DFT results

crystal & functional & shortest bond from adsorbate C to surface Cu [Å] & shortest bond from adsorbate N to surface Cu [Å] & C-C bond length within the adsorbate [Å] & longest C-N bond length within the adsorbate [Å] \\
\hline
CH$_3$CNCH$_3$/Cu(111) & rev-vdW-DF2 & 1.98 & 1.98 & 1.50 & 1.46 \\